Simulation summary

hydroxylated rutile SnO2(110), with 4.7 terminal OH and 4.7 bridging OH per nm², ordered monolayer of the aminosilane C22H49NSi (O-H* + R-SiMe2(NMe2) → O-SiMe2R* + HNMe2, R = octadecyl), 3.11 molecules per nm², 2 per cell / rev-vdW-DF2 (remark: this kind of calculation missed its lab check; sensitive to the slab's thickness; such tilts were far too large) / average inclination of the tails to the substrate normal 55 °
pristine (101) face of TiO2 in the anatase structure, ordered monolayer of the thiol C11H25NS (R-SH → RS* + H*, R = 11-aminoundecyl, H* on a surface anion), surface density 3.45 molecules per nm², 2 in each cell / rev-vdW-DF2 (remark: this kind of calculation missed its lab check; such tilts were far too large; protons moved, so the layer isn't quite the equation's product) / average inclination of the tails to the substrate normal 51 °
pristine (111) facet of Rh, ordered monolayer of the phosphonic acid C11H25O4P (R-PO(OH)2 → RPO3H* + ½ H2, R = 11-hydroxyundecyl), surface density 4.6 molecules per nm², 2 in each cell / rev-vdW-DF2 (remark: this kind of calculation missed its lab check; such tilts were far too large) / average inclination of the tails to the substrate normal 35.5 °